crystal, case, method, remark, result
"(Y + Mo)-doped rutile TiO2 (8-f.u. cell, Ti sites substituted with 2 Y and 1 Mo)", "minimum-energy arrangement among those tried, cell and ions relaxed to zero stress, Imm2, a ≤ b along the undistorted rutile axes", GGA-PBEsol, "not checked against measurements; the cell is polar, so this may be a frozen ferroelectric's response; undoped rutile TiO2 comes out much too soft; includes local shifts around the defects", ionic polarization P_ion (nominal charges) 15.6 μC/cm2
Mg/Ge co-substituted wurtzite GaN with cation-site fractions of 4.17% Mg and 4.17% Ge, "fully relaxed, single Ga44Mg2Ge2N48 SQS, single domain", r²SCAN, not checked against measurements, elastic stiffness constant C11 354 GPa; elastic stiffness constant C12 130 GPa; elastic stiffness constant C13 94 GPa; elastic stiffness constant C33 387 GPa; elastic stiffness constant C44 96 GPa
SiO2/Si0.75Ge0.25(110) strained to Si, "Si dangling bond (backed by three Si, a centre of the Pb family) near the interface, 0.7 Å into the Si0.75Ge0.25 from interface 2, total charge 0, reaction: Si• + H2 → Si-H + H", HSE, "one path at one site in one model; the released atom ends up bonded, not free; this method missed its lab check", "E_IS relative to neutral DB + H2(g) 0.52 eV; transition-state energy relative to the isolated neutral dangling bond and gas-phase H2 1.50 eV; final-state energy, E_FS, with the bare neutral dangling bond and H2 in the gas phase as the energy zero 0.93 eV; reaction energy referenced to isolated reactants, with the products fully separated 1.18 eV"
"amorphous multicomponent oxide with In, Ga and Zn cations in a mole ratio of 4:2:3", "In atom (bonded to 6 O; 3.68 Å from the defect) at interstitial H (charge -1; as a hydroxyl; nearest metals Zn at 2.4 Å, In at 2.6 Å, In at 2.6 Å, In at 3.0 Å and In at 3.0 Å)", HSE06 on r2SCAN geometries, "such values missed their lab check, which had only other elements; a learned potential made the glass; it may ionize in a larger cell; metals trap two of the electrons, and in HSE06 such forms are almost never as stable as charge +1; includes a lasting rearrangement of the glass; the sign means little, as η is near 1", ¹¹⁵In NMR quadrupolar coupling parameter C_Q -235 MHz